Task: estimate the r²SCAN+rVV10 with HSE06 band edges result for LaCuOS (001) on a tetragonal BaTiO3 (100) substrate.
Answer: valence band offset of the film with respect to the substrate 1.88 eV and conduction band offset of the film with respect to the substrate 1.45 eV

Task: estimate the HSE06 with spin–orbit coupling result for ZnxCd1−xSe (x = 0.5625)/Zn0.8125Mg0.1875Se0.8125Te0.1875 grown on GaAs(001).
Answer: conduction band offset of the second layer with respect to the first layer 0.543 eV, valence band offset of the first layer with respect to the second layer -0.126 eV, calculated Eg(first layer) 1.76 eV and calculated Eg(second layer) 2.18 eV